Computed values

Calculations on YZr2N3(001) surface [I4/mmm] (slab thickness = 13.9 Å) with r2SCAN meta-GGA yield an E_surf of 1.71 J/m2.
With r2SCAN meta-GGA, we obtain for the (110) surface of HfTi2V2N5 [I4/mmm] (6.3 Å film) an E_surf of 1.38 J/m2.
With DFT-LDA, we obtain for Bi2Sb2Te3(11-20) surface [R-3m] (slab thickness = 8.7 Å) (remark: doubtful: it includes the strain energy of another functional's geometry) an E_surf of 0.47 J/m2.
Calculations on ZrAuGa(110) surface [Pnma] (slab thickness = 6.9 Å) with r2SCAN meta-GGA yield an E_surf of 1.75 J/m2.
With DFT-LDA, we obtain for the (001) surface of HgCd2 [I4/mmm] (17.3 Å film) (remark: doubtful: it includes the strain energy of another functional's geometry) an E_surf of 1.02 J/m2.
With r2SCAN meta-GGA, we obtain for the (110) surface of Sc5Pt4Sn [P4/mmm] (9.2 Å film) an E_surf of 1.06 J/m2.
With r2SCAN meta-GGA, we obtain for HfZrAuAg(110) surface [P4mm] (slab thickness = 7.3 Å) an E_surf of 1.66 J/m2.
Calculations on Cd4HgSeTe4(100) surface [Imm2] (slab thickness = 9.1 Å) with PET-MAD-S 1.6+D3(BJ) (machine-learned potential) yield an E_surf of 0.36 J/m2.
With DFT (PBEsol), we obtain for the (311) surface of fluorite-type PtAl2 [Fm-3m] (3.6 Å film) an E_surf of 1.84 J/m2.
With DFT (PBEsol), we obtain for the (001) surface of BaAgVTe3 [P21/m] (9.5 Å film) an E_surf of 0.37 J/m2.
With PET-OMat-S (machine-learned potential), we obtain for SrPdMnGe2(100) surface [I-4m2] (slab thickness = 8.5 Å) an E_surf of 1.00 J/m2.
Calculations on MgMnBi2S4Br2(110) surface [C2/m] (slab thickness = 11.1 Å) with DFT (PBEsol) (remark: not the ground state) yield an E_surf of 0.41 J/m2.
Calculations on the (010) surface of SrPd2Sb [Pnma] (10.6 Å film) with PET-MAD-S 1.6 (machine-learned potential) yield an E_surf of 1.07 J/m2.
Calculations on the (001) surface of HfZr2Rh3 [Immm] (14.9 Å film) with DFT-LDA (remark: doubtful: it includes the strain energy of another functional's geometry) yield an E_surf of 1.91 J/m2.
Calculations on the (100) surface of Sc2Ru3Al [Cmmm] (10.8 Å film) with rev-vdW-DF2 (remark: doubtful: it includes the strain energy of another functional's geometry) yield an E_surf of 2.23 J/m2.
Calculations on the (11-20) surface of HgZnSeTe [P3m1] (8.6 Å film) with r2SCAN meta-GGA yield an E_surf of 0.13 J/m2.